r2SCAN predicts that V4ZnSnC2 (space group P-6m2) has an E_form of -0.4 eV/atom.

PET-OMat-S (machine-learned potential) gives KB3S5 (space group #1) a shear modulus (VRH average) of 11.37 GPa, a Young's modulus E in the Hill approximation of 28.99 GPa, a Poisson's ratio νH in the Hill approximation of 0.275, a longitudinal wave speed cL in a polycrystal of 4.335 km s⁻¹, a transverse acoustic velocity vT in polycrystalline form of 2.415 km s⁻¹ and a Debye temperature from elastic wave velocities of 286.0 K.